DFT results

MACE-MPA-0 (machine-learned potential) predicts that V4FeZn (P4/mmm) has a shear modulus (Hill average) of 61.27 GPa, a Young's modulus (Hill average) of 165.4 GPa, an elastic constant C11 of 228.4 GPa, an elastic constant C12 of 139.5 GPa, an elastic constant C13 of 162.0 GPa and an elastic constant C33 of 296.2 GPa.
rVV10 gives ZrSn3SSe7 (P3m1) a shear modulus (Hill average) of 18.32 GPa, a Young's modulus (Hill average) of 46.76 GPa, an elastic constant C11 of 98.58 GPa, an elastic constant C12 of 27.65 GPa and an elastic constant C13 of 17.18 GPa.
PBEsol predicts that CdZn3S3Te (R3m) has a shear modulus (Hill average) of 25.69 GPa, a Young's modulus (Hill average) of 68.13 GPa, an elastic constant C11 of 107.9 GPa, an elastic constant C12 of 50.39 GPa and an elastic constant C13 of 40.12 GPa.
EAM (force field) predicts that Pt4Au3 (R3) has a shear modulus (Hill average) of 37.03 GPa, a Young's modulus (Hill average) of 105.4 GPa, an elastic constant C11 of 288.0 GPa, an elastic constant C12 of 203.9 GPa, an elastic constant C13 of 191.9 GPa and an elastic constant C33 of 294.4 GPa.